Calculated properties

Q: What does SCAN give for L10 PtV (+1.5% biaxial strain in the (100) plane)?
A: The density of states within about 0.2 eV of the Fermi level is 0.577 states/eV per atom, the mean Fermi velocity is 5.239 10⁵ m/s, the energy relative to the unstrained cell is 11.39 meV/atom and the mean in-plane stress, positive in tension is 9.137 GPa.

Q: What does HSE give for Au7Pd [Fm-3m]?
A: The density of states within about 0.2 eV of the Fermi level is 0.223 states/eV per atom, the shear modulus (Hill average) is 20.28 GPa, the Young's modulus (Hill average) is 58.19 GPa, the elastic constant C11 is 164.4 GPa, the elastic constant C12 is 139.6 GPa and the elastic constant C44 is 28.18 GPa.

Task: estimate the optB88-vdW result for IrNb2Pt5 [I4/mmm] (-2% uniaxial strain along [100]).
Answer: density of states within about 0.2 eV of the Fermi level 0.958 states/eV per atom

Q: What does GGA-PBEsol give for Pd2PtSc [P4/mmm]?
A: The density of states within about 0.2 eV of the Fermi level is 0.750 states/eV per atom, the mean Fermi velocity is 3.537 10⁵ m/s, the shear modulus (Hill average) is 83.56 GPa, the Young's modulus (Hill average) is 218.3 GPa, the elastic constant C11 is 263.4 GPa and the elastic constant C12 is 151.3 GPa.